Calculated properties

elementary step Al(CH₃)₃* → Al(CH₃)₂* + CH₃* on Mo(110) at an Br precoverage of 5.3 nm⁻², in-plane cell area 1.12 nm² by harmonic transition-state theory on rev-vdW-DF2 (remark: this method missed its lab check on clean surfaces' barriers; the layer rearranges into a higher form than its reference, and a lower one may exist; may be too fast, as any rise to the separated fragments isn't counted) => log10 of the reactive uptake coefficient at 300 °C, excluding site blocking by the layer 0.0